| Formula | Method | As-O distance to the leaving ligand in the reactant [Å] | Total Wiberg-Mayer bond order to the leaving ligand | Relaxed force constant of the bond that breaks [N/m] | Bader charge on the leaving ligand in the reactant [e] | Electronic dissociation energy to unrelaxed fragments [kJ/mol] |
|---|---|---|---|---|---|---|
| the gas-phase reaction AsH2(OSiMe3) → AsH2 + OSiMe3 | PBE0-D3(BJ) | 1.780 | 0.83 | 360 | -0.61 | 336 |
| gas-phase reaction AsMe2(OEt) → AsMe2 + OEt | PBE0-D3(BJ) | 1.807 | 0.80 | 324 | -0.61 | 303 |
| gas-phase reaction AsCl2(OMe) → AsCl2 + OMe | PBE0-D3(BJ) | 1.743 | 0.90 | 386 | -0.55 | 315 |
| gas-phase reaction AsCl2(OH) → AsCl2 + OH | PBE0-D3(BJ) | 1.752 | 0.89 | 390 | -0.57 | 357 |